First-principles data

1. Zr<sub>3</sub>O in R-3c: GGA-PBEsol ΔE<sub>f</sub> -1.50 eV atom⁻¹
2. GaIn<sub>3</sub>Se<sub>3</sub>S in Pmc2<sub>1</sub>: rVV10 ΔE<sub>f</sub> -0.52 eV atom⁻¹
3. TiTa<sub>2</sub> in P6<sub>3</sub>/mmc: GGA-PBEsol ΔE<sub>f</sub> 0.16 eV atom⁻¹
4. BaSb<sub>2</sub>AlGaO<sub>7</sub> in R3: r²SCAN ΔE<sub>f</sub> -2.34 eV atom⁻¹
5. AuScBaS<sub>3</sub> in Cmcm: HSE (remark: doubtful: it includes the strain energy of another functional's geometry) ΔE<sub>f</sub> -1.63 eV atom⁻¹
6. Al<sub>3</sub>InAs<sub>2</sub>Sb<sub>2</sub> in Cmm2: DFT-LDA (remark: doubtful: it includes the strain energy of another functional's geometry) ΔE<sub>f</sub> -0.23 eV atom⁻¹
7. CsSrBi in P4/nmm: SCAN+rVV10 (remark: doubtful: it includes the strain energy of another functional's geometry) ΔE<sub>f</sub> -0.83 eV atom⁻¹
8. PbHg<sub>2</sub>BeS<sub>4</sub> in P-42m: r²SCAN ΔE<sub>f</sub> -0.42 eV atom⁻¹
9. RbKCl2 in Fm-3m: OFR2 (remark: doubtful: it includes the strain energy of another functional's geometry) ΔE<sub>f</sub> -2.02 eV atom⁻¹
10. TiP<sub>4</sub> in C2/c: MACE-MPA-0 (machine-learned potential) ΔE<sub>f</sub> -0.51 eV atom⁻¹
11. Cd<sub>4</sub>SiGeSe<sub>8</sub> in Amm2: GGA-PBEsol ΔE<sub>f</sub> -0.46 eV atom⁻¹
12. ScInCr2O8 in P-3m1: vdW-DF-cx (remark: doubtful: it includes the strain energy of another functional's geometry) ΔE<sub>f</sub> -2.22 eV atom⁻¹
13. AuScBaTe<sub>3</sub> in P2<sub>1</sub>/m: GGA-PBEsol ΔE<sub>f</sub> -1.14 eV atom⁻¹
14. Pb<sub>3</sub>Se<sub>2</sub>S in Cmcm: r²SCAN ΔE<sub>f</sub> -0.62 eV atom⁻¹
15. CdCs<sub>2</sub>GeSO<sub>3</sub> in P1: GGA-PBEsol ΔE<sub>f</sub> -1.41 eV atom⁻¹
16. Pb4CdTe2S3 in Immm: SCAN (remark: doubtful: it includes the strain energy of another functional's geometry) ΔE<sub>f</sub> -0.46 eV atom⁻¹
17. Ta2TiW3Mo10 in Pmmm: MACE-MPA-0 (machine-learned potential) ΔE<sub>f</sub> -0.11 eV atom⁻¹
18. Ru9Zn7Sb8 in Fm-3m: OFR2 (remark: doubtful: it includes the strain energy of another functional's geometry) ΔE<sub>f</sub> -0.19 eV atom⁻¹
19. SnPd<sub>7</sub>P<sub>2</sub> in Fmmm: AM05 (remark: doubtful: it includes the strain energy of another functional's geometry) ΔE<sub>f</sub> -0.53 eV atom⁻¹
20. PtBa<sub>2</sub>Si in Amm2: r²SCAN ΔE<sub>f</sub> -0.76 eV atom⁻¹
21. VBa<sub>2</sub>S<sub>4</sub> in P2<sub>1</sub>/m: PET-OMat-S (machine-learned potential) ΔE<sub>f</sub> -1.60 eV atom⁻¹
22. In<sub>2</sub>AsBi in I-42d: SevenNet-l3i5 (machine-learned potential) ΔE<sub>f</sub> -0.08 eV atom⁻¹
23. TaSn<sub>2</sub>Se<sub>6</sub> in R-3: DFT-LDA (remark: doubtful: it includes the strain energy of another functional's geometry) ΔE<sub>f</sub> -0.45 eV atom⁻¹
24. AgMgCa<sub>2</sub>Sr<sub>2</sub> in P-1: PET-OMat-S (machine-learned potential) ΔE<sub>f</sub> -0.12 eV atom⁻¹
25. Ti<sub>4</sub>Pd<sub>3</sub>Ni in Cm: r²SCAN (remark: doubtful: it includes the strain energy of another functional's geometry) ΔE<sub>f</sub> -0.48 eV atom⁻¹
26. In<sub>2</sub>Se in C2/m: GGA-PBEsol ΔE<sub>f</sub> -0.28 eV atom⁻¹
27. Hg2Zn3S2Te3 in Imm2: AM05 (remark: doubtful: it includes the strain energy of another functional's geometry) ΔE<sub>f</sub> -0.26 eV atom⁻¹
28. MgSiPAs in I212121: r²SCAN ΔE<sub>f</sub> -0.47 eV atom⁻¹
29. paratellurite (TeO<sub>2</sub>): SevenNet-l3i5 (machine-learned potential) ΔE<sub>f</sub> -1.02 eV atom⁻¹; vs lab value: formation enthalpy -77.75 kcal/mol, or -1.124 eV/atom (298 K)
30. Sn<sub>2</sub>NbS<sub>6</sub> in C2/m: r2SCAN-L (remark: doubtful: it includes the strain energy of another functional's geometry) ΔE<sub>f</sub> -0.68 eV atom⁻¹
31. CrMo<sub>5</sub>Ti<sub>2</sub>N<sub>8</sub> in P3m1: GGA-PBEsol ΔE<sub>f</sub> -0.85 eV atom⁻¹
32. HfSn2S2Se4 in C2/m, sheet, 1 layer: PET-OMat-S+D3(BJ) (machine-learned potential) ΔE<sub>f</sub> -0.63 eV atom⁻¹